{"formula": "ZrTe2", "sg": "R-3m", "xc": "SCAN+rVV10", "volume [Å³/atom]": 32}
{"formula": "Ag₃Cd", "sg": "Pm3̄m", "xc": "PBEsol+SOC", "volume [Å³/atom]": 17}
{"formula": "NiWSe₄", "sg": "P2/c", "xc": "r²SCAN", "volume [Å³/atom]": 19}
{"formula": "ordered CdSe₀.₂₅Te₀.₇₅", "sg": "R3̄m", "xc": "r²SCAN", "volume [Å³/atom]": 27}